First-principles data

- trigonal WMoSe2Te2 (P3m1, trigonal), arsenic-on-selenium substitution (next to 3 Mo), 1 in 8: DFT-LDA (remark: doubtful: it includes the strain energy of another functional's geometry) substitutional energy 1.24 eV
- α-CsCl (Pm-3m), Se substituting for Cl, 1 in 16: DFT (PBEsol) substitutional energy 3.43 eV
- Ti2ZrCN2 (I4mm), B substituting for N (next to 2 Ti and 4 Zr), 1 in 10: DFT-LDA (remark: doubtful: it includes the strain energy of another functional's geometry) substitutional energy 4.19 eV
- trigonal Ga5AlAs6 (P3m1, trigonal), mercury-on-gallium substitution (site 5 of 5), 1 in 15: DFT (PBE) substitutional energy 1.51 eV
- rhombohedral ScAlIn2O6 (R3, rhombohedral), yttrium-on-aluminum substitution, 1 in 4: DFT (PBE) (remark: doubtful: it includes the strain energy of another functional's geometry) substitutional energy -1.26 eV
- orthorhombic CoNiSi4 (Pmmn, orthorhombic), zinc-on-cobalt substitution, 1 in 4: PET-OMat-S (machine-learned potential) substitutional energy 3.19 eV
- hexagonal In2GaAlO6 (P-6m2, hexagonal), tin-on-indium substitution, 1 in 6: DFT (PBE) (remark: doubtful: it includes the strain energy of another functional's geometry) substitutional energy 1.11 eV
- rhombohedral Ga2AsBi (R3m, rhombohedral), tellurium-on-arsenic substitution, 1 in 13: DFT (r2SCAN) (remark: doubtful: it includes the strain energy of another functional's geometry) substitutional energy 0.34 eV
- trigonal TiSiC2 (P3m1, trigonal), aluminum-on-silicon substitution (site 1 of 2), 1 in 8: DFT (PBE) substitutional energy 1.36 eV
- kyanite (Al2SiO5) (P-1), Ge substituting for Si (site 2 of 2), 1 in 4: DFT (PBEsol) substitutional energy 3.41 eV
- trigonal Co2NiSi6 (P-3m1, trigonal), arsenic-on-silicon substitution (next to 1 Co and 3 Ni), 1 in 24: SevenNet-0 (machine-learned potential) substitutional energy 0.42 eV
- InAl2N3 (P3m1), Ga substituting for Al (site 2 of 4), 1 in 12: r2SCAN+D4 (remark: doubtful: it includes the strain energy of another functional's geometry) substitutional energy 1.88 eV
- fcc Ir (Fm-3m, cubic), substitutional cobalt, 1 in 27: PET-OMat-S (machine-learned potential) substitutional energy 0.14 eV
- trigonal GaAlNP (P3m1, trigonal), tellurium-on-phosphorus substitution (next to 1 Al and 3 Ga), under -1% of biaxial strain in the (0001) plane (on the ordered crystal's own axes), 1 in 8: PBE+D3 (remark: doubtful: it includes the strain energy of another functional's geometry) substitutional energy 2.14 eV
- hexagonal MoN (P6_3/mmc, hexagonal), manganese-on-molybdenum substitution (site 1 of 2), 1 in 16: DFT (PBE) (remark: doubtful) substitutional energy 0.51 eV
- monoclinic Cd3TeS2 (Cm, monoclinic), iodine-on-tellurium substitution, 1 in 6: SevenNet-l3i5 (machine-learned potential) substitutional energy -0.29 eV
- tetragonal CuGaI4 (I-4, tetragonal), cadmium-on-copper substitution, 1 in 5: DFT (PBEsol) (remark: doubtful) substitutional energy 0.41 eV
- graphite (C) (P6_3/mmc, hexagonal), substitutional germanium (site 1 of 2), 1 in 36: DFT-LDA (remark: doubtful: it includes the strain energy of another functional's geometry) substitutional energy 5.28 eV
- Be3ZnO4 (Amm2), Cl substituting for O (next to 4 Be), 1 in 16: DFT (PBE) substitutional energy 5.08 eV
- In3GaGeTe5 (C2), As substituting for Te (site 5 of 5), 1 in 15: rev-vdW-DF2 (remark: doubtful: it includes the strain energy of another functional's geometry) substitutional energy 0.53 eV
- TiSiO4 (C2), Hf substituting for Ti, 1 in 6: DFT (PBEsol) (remark: doubtful) substitutional energy -0.66 eV
- Janus SnSSe (P3m1, trigonal), bromine-on-sulfur substitution, 1 in 9: r2SCAN+D3(BJ) substitutional energy 0.01 eV
- rhombohedral Hf3ZrMo2N6 (R3, rhombohedral), lead-on-zirconium substitution, 1 in 4: PET-MAD-S 1.6 (machine-learned potential) substitutional energy 5.95 eV
- TiN (I4/mmm), Sn substituting for Ti, under +2.25% of biaxial strain in the (001) plane, 1 in 16: optB88-vdW (remark: doubtful: it includes the strain energy of another functional's geometry) substitutional energy 7.03 eV